DFT results

hydroxylated α-Al2O3(0001), with 5.1 terminal OH and 5.1 bridging OH per nm², surface Al atom (bonded to 3 O, and to F of the adsorbate; 1.7 Å below the adsorbate-free surface's top heavy atom) beside reacted HF (split into F (on Al) and H2O (with OH from the slab, with no bond to the surface)), coverage 0.73 per nm²
functional: HSE06 ΔSCF on r2SCAN+rVV10 geometries
remark: its lab check passed, but had no case like this; other products may be lower
Al 2p3/2 CLS relative to the substrate component: 0.21 eV